{"formula": "AlB2-type lutetium diboride", "case": "(11-20) face, 9.6 Å film", "xc": "GGA-PBEsol", "surface energy [J m⁻²]": 2.84}
{"formula": "PtNiGe2", "sg": "No. 11", "case": "(010) face, 7.2 Å film", "xc": "SevenNet-0 (machine-learned potential)", "surface energy [J m⁻²]": 0.90}
{"formula": "Nb2AsP", "sg": "No. 44", "case": "(100) face, 8.5 Å film", "xc": "GGA-PBE", "surface energy [J m⁻²]": 2.39}
{"formula": "Ru2GeSi", "sg": "No. 4", "case": "(100) face, 9.5 Å film", "xc": "r²SCAN", "remark": "doubtful: it includes the strain energy of another functional's geometry", "surface energy [J m⁻²]": 1.93}